DFT results

Task: estimate the PBEsol result for the (101) surface plane of tetragonal SrGa₆ [P4/nbm, no. 125] (9.5 Å film).
Answer: mean NN distance 2.697 Å, distance between the top and bottom atomic planes of the slab 9.554 Å and shortest nearest-neighbor distance 2.571 Å